Computed values

formula; system; theory; remark; result
pair of neutral In and Ba atoms in vacuum; vs. E_cm, classical scattering on the repulsive part of V(r), lowest state found; scalar-relativistic Hartree-Fock; not checked against measurements; "momentum-transfer cross section at 100 eV 6.07 Å²; momentum-transfer cross section at 300 eV 3.76 Å²; momentum-transfer cross section at 1000 eV 2.13 Å²; momentum-transfer cross section at 3000 eV 1.13 Å²"
an isolated pair of neutral Rb and Sb atoms; lowest electronic state found, classical scattering by the repulsive part of the potential, by centre-of-mass energy; scalar-relativistic LDA; not checked against measurements; "momentum-transfer cross section at 100 eV 5.40 Å²; momentum-transfer cross section at 300 eV 3.31 Å²; momentum-transfer cross section at 1000 eV 1.83 Å²; momentum-transfer cross section at 3000 eV 0.958 Å²"
pair of neutral H and Ru atoms in vacuum; vs. E_cm, classical scattering on the repulsive part of V(r), lowest state found; scalar-relativistic LDA; not checked against measurements; "momentum-transfer cross section at 100 eV 1.04 Å²; momentum-transfer cross section at 300 eV 0.510 Å²; momentum-transfer cross section at 1000 eV 0.179 Å²; momentum-transfer cross section at 3000 eV 0.0566 Å²"
pair of neutral F and Ne atoms in vacuum; vs. E_cm, classical scattering on the repulsive part of V(r), lowest state found; scalar-relativistic MP2; not checked against measurements; "momentum-transfer cross section at 100 eV 1.62 Å²; momentum-transfer cross section at 300 eV 0.862 Å²; momentum-transfer cross section at 1000 eV 0.383 Å²; momentum-transfer cross section at 3000 eV 0.143 Å²"
pair of neutral Fe and Pb atoms in vacuum; vs. E_cm, classical scattering on the repulsive part of V(r), lowest state found; scalar-relativistic MP2; "not checked against measurements; less sure, as one determinant describes the pair poorly"; "momentum-transfer cross section at 100 eV 4.80 Å²; momentum-transfer cross section at 300 eV 3.02 Å²"
pair of neutral Cd and Te atoms in vacuum; vs. E_cm, classical scattering on the repulsive part of V(r), lowest state found; scalar-relativistic MP2; "not checked against measurements; less sure, as one determinant describes the pair poorly"; "momentum-transfer cross section at 300 eV 3.58 Å²; momentum-transfer cross section at 1000 eV 2.05 Å²"
pair of neutral Tc and Pb atoms in vacuum; vs. E_cm, classical scattering on the repulsive part of V(r), lowest state found; scalar-relativistic ωB97M-V; not checked against measurements; "momentum-transfer cross section at 100 eV 5.72 Å²; momentum-transfer cross section at 300 eV 3.67 Å²; momentum-transfer cross section at 1000 eV 2.11 Å²; momentum-transfer cross section at 3000 eV 1.18 Å²"
pair of neutral S and Xe atoms in vacuum; vs. E_cm, classical scattering on the repulsive part of V(r), lowest state found; scalar-relativistic r2SCAN; not checked against measurements; "momentum-transfer cross section at 100 eV 4.74 Å²; momentum-transfer cross section at 300 eV 2.80 Å²; momentum-transfer cross section at 1000 eV 1.38 Å²; momentum-transfer cross section at 3000 eV 0.655 Å²"
pair of neutral O and Ca atoms in vacuum; vs. E_cm, classical scattering on the repulsive part of V(r), lowest state found; scalar-relativistic CCSD(T); "not checked against measurements; less sure, as one determinant describes the pair poorly"; "momentum-transfer cross section at 100 eV 2.07 Å²; momentum-transfer cross section at 300 eV 1.22 Å²; momentum-transfer cross section at 1000 eV 0.560 Å²; momentum-transfer cross section at 3000 eV 0.223 Å²"
pair of neutral Sc and Ga atoms in vacuum; vs. E_cm, classical scattering on the repulsive part of V(r), lowest state found; scalar-relativistic Hartree-Fock; not checked against measurements; "momentum-transfer cross section at 100 eV 3.76 Å²; momentum-transfer cross section at 300 eV 2.15 Å²; momentum-transfer cross section at 1000 eV 1.07 Å²; momentum-transfer cross section at 3000 eV 0.545 Å²"
an isolated pair of neutral Tc and Rh atoms; lowest electronic state found, classical scattering by the repulsive part of the potential, by centre-of-mass energy; scalar-relativistic MP2; "not checked against measurements; far from CCSD(T), as second order isn't enough"; momentum-transfer cross section at 100 eV 4.44 Å²
pair of neutral C and Zr atoms in vacuum; vs. E_cm, classical scattering on the repulsive part of V(r), lowest state found; scalar-relativistic r2SCAN; not checked against measurements; "momentum-transfer cross section at 100 eV 2.45 Å²; momentum-transfer cross section at 300 eV 1.45 Å²; momentum-transfer cross section at 1000 eV 0.668 Å²; momentum-transfer cross section at 3000 eV 0.289 Å²"
an isolated pair of neutral Cl and Se atoms; lowest electronic state found, classical scattering by the repulsive part of the potential, by centre-of-mass energy; scalar-relativistic CCSD(T); not checked against measurements; "momentum-transfer cross section at 100 eV 3.79 Å²; momentum-transfer cross section at 300 eV 2.22 Å²; momentum-transfer cross section at 1000 eV 1.08 Å²"
pair of neutral Ga and Pb atoms in vacuum; vs. E_cm, classical scattering on the repulsive part of V(r), lowest state found; scalar-relativistic CCSD(T); not checked against measurements; "momentum-transfer cross section at 100 eV 4.85 Å²; momentum-transfer cross section at 300 eV 3.17 Å²"
an isolated pair of neutral Cd and Bi atoms; lowest electronic state found, classical scattering by the repulsive part of the potential, by centre-of-mass energy; scalar-relativistic LDA; not checked against measurements; "momentum-transfer cross section at 100 eV 5.83 Å²; momentum-transfer cross section at 300 eV 3.88 Å²; momentum-transfer cross section at 1000 eV 2.25 Å²; momentum-transfer cross section at 3000 eV 1.26 Å²"
pair of neutral P and Hg atoms in vacuum; vs. E_cm, classical scattering on the repulsive part of V(r), lowest state found; scalar-relativistic r2SCAN; not checked against measurements; "momentum-transfer cross section at 100 eV 4.16 Å²; momentum-transfer cross section at 300 eV 2.61 Å²; momentum-transfer cross section at 1000 eV 1.40 Å²; momentum-transfer cross section at 3000 eV 0.707 Å²"
pair of neutral H and Cs atoms in vacuum; vs. E_cm, classical scattering on the repulsive part of V(r), lowest state found; scalar-relativistic Hartree-Fock; not checked against measurements; "momentum-transfer cross section at 100 eV 1.42 Å²; momentum-transfer cross section at 300 eV 0.625 Å²; momentum-transfer cross section at 1000 eV 0.222 Å²; momentum-transfer cross section at 3000 eV 0.0716 Å²"
pair of neutral Ta and Tl atoms in vacuum; vs. E_cm, classical scattering on the repulsive part of V(r), lowest state found; scalar-relativistic MP2; not checked against measurements; "momentum-transfer cross section at 100 eV 5.83 Å²; momentum-transfer cross section at 300 eV 3.81 Å²"
pair of neutral Ca and Tl atoms in vacuum; vs. E_cm, classical scattering on the repulsive part of V(r), lowest state found; scalar-relativistic ωB97M-V; not checked against measurements; "momentum-transfer cross section at 100 eV 4.90 Å²; momentum-transfer cross section at 300 eV 2.95 Å²; momentum-transfer cross section at 1000 eV 1.59 Å²; momentum-transfer cross section at 3000 eV 0.832 Å²"
an isolated pair of neutral Cd and Cs atoms; lowest electronic state found, classical scattering by the repulsive part of the potential, by centre-of-mass energy; scalar-relativistic LDA; not checked against measurements; "momentum-transfer cross section at 100 eV 5.65 Å²; momentum-transfer cross section at 300 eV 3.62 Å²; momentum-transfer cross section at 1000 eV 2.07 Å²; momentum-transfer cross section at 3000 eV 1.11 Å²"
isolated neutral Nb–Nb diatomic system; vs. E_cm, classical scattering on the repulsive part of V(r), lowest state found; scalar-relativistic LDA; not checked against measurements; "momentum-transfer cross section at 100 eV 4.37 Å²; momentum-transfer cross section at 300 eV 2.96 Å²; momentum-transfer cross section at 1000 eV 1.70 Å²; momentum-transfer cross section at 3000 eV 0.889 Å²"
pair of neutral Ru and Sb atoms in vacuum; vs. E_cm, classical scattering on the repulsive part of V(r), lowest state found; scalar-relativistic LDA; not checked against measurements; "momentum-transfer cross section at 100 eV 5.25 Å²; momentum-transfer cross section at 300 eV 3.42 Å²; momentum-transfer cross section at 1000 eV 1.91 Å²; momentum-transfer cross section at 3000 eV 1.05 Å²"
an isolated pair of neutral V and Kr atoms; lowest electronic state found, classical scattering by the repulsive part of the potential, by centre-of-mass energy; scalar-relativistic CCSD(T); "not checked against measurements; less sure, as one determinant describes the pair poorly"; "momentum-transfer cross section at 100 eV 4.13 Å²; momentum-transfer cross section at 300 eV 2.47 Å²; momentum-transfer cross section at 1000 eV 1.26 Å²"
pair of neutral As and Ta atoms in vacuum; vs. E_cm, classical scattering on the repulsive part of V(r), lowest state found; scalar-relativistic r2SCAN; not checked against measurements; "momentum-transfer cross section at 100 eV 4.67 Å²; momentum-transfer cross section at 300 eV 2.99 Å²; momentum-transfer cross section at 1000 eV 1.68 Å²; momentum-transfer cross section at 3000 eV 0.947 Å²"
pair of neutral Ga and Sb atoms in vacuum; vs. E_cm, classical scattering on the repulsive part of V(r), lowest state found; scalar-relativistic ωB97M-V; not checked against measurements; "momentum-transfer cross section at 100 eV 4.47 Å²; momentum-transfer cross section at 300 eV 2.89 Å²; momentum-transfer cross section at 1000 eV 1.62 Å²; momentum-transfer cross section at 3000 eV 0.849 Å²"
an isolated pair of neutral Fe and Cs atoms; lowest electronic state found, classical scattering by the repulsive part of the potential, by centre-of-mass energy; scalar-relativistic CCSD(T); "not checked against measurements; less sure, as one determinant describes the pair poorly"; "momentum-transfer cross section at 100 eV 4.40 Å²; momentum-transfer cross section at 300 eV 2.78 Å²; momentum-transfer cross section at 1000 eV 1.53 Å²; momentum-transfer cross section at 3000 eV 0.804 Å²"
pair of neutral Zn and I atoms in vacuum; vs. E_cm, classical scattering on the repulsive part of V(r), lowest state found; scalar-relativistic LDA; not checked against measurements; "momentum-transfer cross section at 100 eV 4.46 Å²; momentum-transfer cross section at 300 eV 2.86 Å²; momentum-transfer cross section at 1000 eV 1.61 Å²; momentum-transfer cross section at 3000 eV 0.846 Å²"
an isolated pair of neutral Sr and Y atoms; lowest electronic state found, classical scattering by the repulsive part of the potential, by centre-of-mass energy; scalar-relativistic MP2; "not checked against measurements; less sure, as one determinant describes the pair poorly"; "momentum-transfer cross section at 100 eV 5.18 Å²; momentum-transfer cross section at 300 eV 3.14 Å²; momentum-transfer cross section at 1000 eV 1.62 Å²"
an isolated pair of neutral Ni and Hf atoms; lowest electronic state found, classical scattering by the repulsive part of the potential, by centre-of-mass energy; scalar-relativistic MP2; "not checked against measurements; less sure, as one determinant describes the pair poorly; far from CCSD(T), as second order isn't enough"; "momentum-transfer cross section at 100 eV 3.88 Å²; momentum-transfer cross section at 300 eV 2.60 Å²"
pair of neutral Co and In atoms in vacuum; vs. E_cm, classical scattering on the repulsive part of V(r), lowest state found; scalar-relativistic ωB97M-V; not checked against measurements; "momentum-transfer cross section at 100 eV 4.37 Å²; momentum-transfer cross section at 300 eV 2.72 Å²; momentum-transfer cross section at 1000 eV 1.45 Å²; momentum-transfer cross section at 3000 eV 0.781 Å²"
pair of neutral Pd and In atoms in vacuum; vs. E_cm, classical scattering on the repulsive part of V(r), lowest state found; scalar-relativistic MP2; not checked against measurements; "momentum-transfer cross section at 100 eV 5.31 Å²; momentum-transfer cross section at 300 eV 3.44 Å²"
pair of neutral Xe and Pb atoms in vacuum; vs. E_cm, classical scattering on the repulsive part of V(r), lowest state found; scalar-relativistic r2SCAN; not checked against measurements; "momentum-transfer cross section at 100 eV 6.48 Å²; momentum-transfer cross section at 300 eV 4.13 Å²; momentum-transfer cross section at 1000 eV 2.39 Å²; momentum-transfer cross section at 3000 eV 1.32 Å²"